Computed values

Calculations on P substituting for Si at the (111) twin boundary in MnP-type NiSi (substituting on the most compressed Si site, one solute atom per 1.14 nm²) with r²SCAN (remark: not checked against measurements) yield an impurity segregation energy with respect to a substitutional lattice site in bulk NiSi (negative if bound) of -0.09 eV.